First-principles data

formula; system; theory; remark; result
hydroxylated monoclinic HfO2(-111), with 2.3 terminal OH and 2.3 bridging OH per nm²; "Hf atom (in C9H24HfN3; bonded to 3 N, and to 2 O of the surface) of the adsorbed product of the step O-H* + Hf(NEtMe)4 → O-Hf(NEtMe)3* + HNEtMe, coverage 0.76 per nm²"; HSE06 ΔSCF on r2SCAN+rVV10 geometries; "its lab check passed, but had no case like this; its calibration, in a metal, may not carry over; the product may have lower forms; less sure for a transition metal in a compound"; core-level Hf 4f7/2 binding energy (from the vacuum level of the adsorbate-free surface, calibrated to one measured line) 20.62 eV
(111) face of TiN with a full O adlayer, one-third H-capped, occupying the positions of the missing next N layer; "Hf atom (in Cl3Hf; bonded to 3 Cl, and to 3 O of the surface) of the adsorbed product of the step O-H* + HfCl4 → O-HfCl3* + HCl, at a coverage of 1.08/nm²"; r2SCAN ΔSCF on r2SCAN+rVV10 geometries; "its lab check passed, but had no case like this; an idealized termination; its calibration, in a metal, may not carry over; the product may have lower forms; less sure for a transition metal in a compound"; core-level Hf 4f7/2 binding energy (from the Fermi level, calibrated to one measured line) 16.81 eV
α-cristobalite SiO2(101) with 4.9 single silanols per nm²; "Hf atom (in C7H13HfN2; bonded to 2 N and 5 C, and to O of the surface) of the adsorbed product of the step O-Hf(C5H5)(NMe2)2* + NH3 → O-Hf(C5H5)(NH2)(NMe2)* + HNMe2 (earlier: HfCp(NMe2)3 binds at O-H and loses NMe2 as HNMe2), coverage 0.61 per nm²"; r2SCAN ΔSCF on r2SCAN+rVV10 geometries; "its lab check passed, but had no case like this; its calibration, in a metal, may not carry over; the product may have lower forms; less sure for a transition metal in a compound"; core-level Hf 4f7/2 binding energy (from the vacuum level of the adsorbate-free surface, calibrated to one measured line) 21.72 eV
(0001) surface of β-Si3N4 with NH2 and NH coverages of 6.0 and 6.0 nm⁻²; "Hf atom (in C3H12HfN3; bonded to 3 N, and to 2 N of the surface) of the adsorbed product of the step N-Hf(NH2)(NEtMe)2* + NH3 → N-Hf(NH2)2(NEtMe)* + HNEtMe (earlier: Hf(NEtMe)4 binds at N-H and loses NEtMe as HNEtMe, then NH3 replaces the grafted group's NEtMe with NH2, releasing HNEtMe), at a coverage of 0.67/nm²"; PBEsol ΔSCF on r2SCAN+rVV10 geometries; "its lab check passed, but had no case like this; its calibration, in a metal, may not carry over; the product may have lower forms; less sure for a transition metal in a compound"; core-level Hf 4f7/2 binding energy (from the vacuum level of the adsorbate-free surface, calibrated to one measured line) 19.07 eV